Simulation summary

At the DFT-PBEsol level, Zn8S5Se3 (space group P3m1) (+1% biaxial strain in the (0001) plane) shows a calculated electronic band gap of 1.37 eV.
At the hybrid DFT (HSE06) level, tetragonal AuBr6Cs2In (space group I4/mmm, no. 139) shows a calculated electronic band gap of 1.71 eV.
At the GW (G₀W₀@PBE) level, tetragonal ordered In0.5Al0.5P (space group P-4m2, no. 115) (uniaxial strain ε = +0.5% along [110]) shows a calculated electronic band gap of 2.24 eV. Measurements on In0.5Al0.5P (alloy, F-43m) find a smallest direct gap of 2.61 eV (film, 6e+17 carriers per cm³, p-type cladding layer in laser structure, photoreflectance).
According to PW91, monoclinic HfO6Si2 (space group C2, no. 5) has a calculated electronic band gap of 5.09 eV.
At the PBE+rVV10L level, TiWSi4 (space group Amm2) shows a calculated electronic band gap of 0.00 eV.
At the WC level, cubic Mo6PbSn (space group Pm-3, no. 200) (cell parameters taken from Nb6PbSn) shows a calculated electronic band gap of 0.00 eV.
According to DFT (LDA), ZnScAlO4 (space group Imma) has a calculated electronic band gap of 3.31 eV.
According to SCAN, HfZrN2 (space group C2) (on the lattice of HfNbN2) has a calculated electronic band gap of 0.00 eV.